According to r2SCAN+rVV10, In11Te16 (P-4m2) has a tellurium 5p band centre (filled states only, Fermi level at zero) of -2.83 eV.
According to r2SCAN meta-GGA, orthorhombic AmCuBaS3 (Cmcm, orthorhombic) has an americium 5f band centre (filled states only, Fermi level at zero) of -0.81 eV, a S 3p PDOS per atom integrated over occupied states of 4.9 and a sulfur 3p band centre (filled states only, Fermi level at zero) of -3.10 eV.
According to r2SCAN+rVV10, C12H4CoS12 (P-1) has a sulfur 3p band centre (filled states only, Fermi level at zero) of -4.99 eV.
According to r2SCAN meta-GGA, orthorhombic ReLu2C2 (Pnma, orthorhombic) has a carbon 2p band centre (filled states only, Fermi level at zero) of -3.63 eV.
According to r2SCAN meta-GGA, hexagonal Zr2CSb (P63/mmc, hexagonal) has an antimony 5p band centre (filled states only, Fermi level at zero) of -3.31 eV.
According to r2SCAN meta-GGA, HfTiAs2 (P63mc) has an arsenic 4p band centre (filled states only, Fermi level at zero) of -3.94 eV.
At the r2SCAN+rVV10 level, orthorhombic La5SbSe4 (Immm, orthorhombic) shows an antimony 5p band centre (filled states only, Fermi level at zero) of -2.55 eV, a Se 4p PDOS per atom integrated over occupied states of 4.5 and a selenium 4p band centre (filled states only, Fermi level at zero) of -4.39 eV.
At the r2SCAN meta-GGA level, monoclinic BiY6P3S2 (C2/m, monoclinic) shows a phosphorus 3p band centre (filled states only, Fermi level at zero) of -3.31 eV, a S 3p PDOS per atom integrated over occupied states of 4.8 and a sulfur 3p band centre (filled states only, Fermi level at zero) of -4.87 eV.
At the r2SCAN+rVV10 level, monoclinic UCu2Na2Te4 (C2/m, monoclinic) shows a tellurium 5s band centre (filled states only, Fermi level at zero) of -11.52 eV, a Te 5p PDOS per atom integrated over occupied states of 4.7 and a tellurium 5p band centre (filled states only, Fermi level at zero) of -3.11 eV.
According to r2SCAN+rVV10, monoclinic SnY6As2Te3 (C2/m, monoclinic) has a tellurium 5p band centre (filled states only, Fermi level at zero) of -4.11 eV.
At the r2SCAN meta-GGA level, InTi5S8 (C2/m) shows a sulfur 3p band centre (filled states only, Fermi level at zero) of -4.13 eV.
According to r2SCAN+U, monoclinic Pu2Br2Cl3 (C2/m, monoclinic) has a chlorine 3p band centre (filled states only, Fermi level at zero) of -5.02 eV.
According to r2SCAN+rVV10, orthorhombic Bi2InBa2 (Cmc21, orthorhombic) has a bismuth 6s band centre (filled states only, Fermi level at zero) of -10.81 eV, a Bi 6p PDOS per atom integrated over occupied states of 4.3 and a bismuth 6p band centre (filled states only, Fermi level at zero) of -2.16 eV.
According to r2SCAN+rVV10, tetragonal Sn2AgGeAs4 (I-42m, tetragonal) has a germanium 4s band centre (filled states only, Fermi level at zero) of -10.35 eV, a Ge 4p PDOS per atom integrated over occupied states of 2.4, an As 4s PDOS per atom integrated over occupied states of 1.7, an arsenic 4s band centre (filled states only, Fermi level at zero) of -11.93 eV, an As 4p PDOS per atom integrated over occupied states of 3.6 and an arsenic 4p band centre (filled states only, Fermi level at zero) of -4.11 eV.
According to r2SCAN meta-GGA, monoclinic Y6C2AsSe3 (C2/m, monoclinic) has an arsenic 4p band centre (filled states only, Fermi level at zero) of -3.01 eV, a Se 4p PDOS per atom integrated over occupied states of 4.7 and a selenium 4p band centre (filled states only, Fermi level at zero) of -4.24 eV.
At the r2SCAN meta-GGA level, hexagonal CuYCaAs2 (P63mc, hexagonal) shows an arsenic 4p band centre (filled states only, Fermi level at zero) of -2.82 eV.
At the r2SCAN+rVV10 level, monoclinic Bi4ScY2Ca (P2/m, monoclinic) shows a bismuth 6p band centre (filled states only, Fermi level at zero) of -1.64 eV.
According to r2SCAN+rVV10, triclinic Hf2PaNa3Te6 (P-1, triclinic) has a tellurium 5s band centre (filled states only, Fermi level at zero) of -11.92 eV, a Te 5p PDOS per atom integrated over occupied states of 4.6 and a tellurium 5p band centre (filled states only, Fermi level at zero) of -3.56 eV.
According to r2SCAN+rVV10, rhombohedral Sn3CrSe6 (R3, rhombohedral) has a selenium 4p band centre (filled states only, Fermi level at zero) of -3.10 eV.
At the r2SCAN+rVV10 level, CsMnZrSe3 (Cmcm) shows a selenium 4p band centre (filled states only, Fermi level at zero) of -3.83 eV.
According to r2SCAN meta-GGA, RbPdU2S4 (Cmcm) has a uranium 5f band centre (filled states only, Fermi level at zero) of -0.78 eV, a S 3p PDOS per atom integrated over occupied states of 4.5 and a sulfur 3p band centre (filled states only, Fermi level at zero) of -4.01 eV.
At the r2SCAN meta-GGA level, monoclinic Y6GeTe2S3 (C2/m, monoclinic) shows a tellurium 5s band centre (filled states only, Fermi level at zero) of -12.61 eV, a Te 5p PDOS per atom integrated over occupied states of 4.5, a tellurium 5p band centre (filled states only, Fermi level at zero) of -4.16 eV, a S 3p PDOS per atom integrated over occupied states of 4.7 and a sulfur 3p band centre (filled states only, Fermi level at zero) of -5.36 eV.
At the r2SCAN+rVV10 level, monoclinic ZrPuK2Te4 (P2/m, monoclinic) shows a zirconium 4d band centre (filled states only, Fermi level at zero) of -2.83 eV, a Te 5s PDOS per atom integrated over occupied states of 1.7, a tellurium 5s band centre (filled states only, Fermi level at zero) of -11.39 eV, a Te 5p PDOS per atom integrated over occupied states of 4.7 and a tellurium 5p band centre (filled states only, Fermi level at zero) of -3.00 eV.
At the r2SCAN+rVV10 level, CsRb2HfBr8 (P2/m) shows a bromine 4p band centre (filled states only, Fermi level at zero) of -2.53 eV.
According to r2SCAN meta-GGA, tetragonal Cu2TlS2 (I4/mmm, tetragonal) has a sulfur 3p band centre (filled states only, Fermi level at zero) of -3.55 eV.
According to r2SCAN+rVV10, cubic YbNaCs2I6 (Fm-3m, cubic) has an iodine 5p band centre (filled states only, Fermi level at zero) of -1.22 eV.
According to r2SCAN meta-GGA, orthorhombic Ba8Si6Bi (Pbcn, orthorhombic) has a bismuth 6p band centre (filled states only, Fermi level at zero) of -1.92 eV.
According to r2SCAN meta-GGA, tetragonal Ru2EuGeAs (I4mm, tetragonal) has an arsenic 4p band centre (filled states only, Fermi level at zero) of -4.39 eV.
According to r2SCAN meta-GGA, LaRu2GaC (Cmcm) has a gallium 4s band centre (filled states only, Fermi level at zero) of -6.98 eV, a Ga 4p PDOS per atom integrated over occupied states of 2.2, a gallium 4p band centre (filled states only, Fermi level at zero) of -2.79 eV, a C 2p PDOS per atom integrated over occupied states of 2.9 and a carbon 2p band centre (filled states only, Fermi level at zero) of -4.18 eV.
According to r2SCAN meta-GGA, tetragonal Fe2YAs2 (I4/mmm, tetragonal) has an arsenic 4p band centre (filled states only, Fermi level at zero) of -4.02 eV.
According to r2SCAN meta-GGA, monoclinic Sn2BiAgS4 (P2/m, monoclinic) has a tin 5s band centre (filled states only, Fermi level at zero) of -5.97 eV, a Sn 5p PDOS per atom integrated over occupied states of 1.6, a S 3p PDOS per atom integrated over occupied states of 4.7 and a sulfur 3p band centre (filled states only, Fermi level at zero) of -3.60 eV.
According to r2SCAN meta-GGA, monoclinic NiY6Se3S2 (C2/m, monoclinic) has a sulfur 3p band centre (filled states only, Fermi level at zero) of -5.09 eV.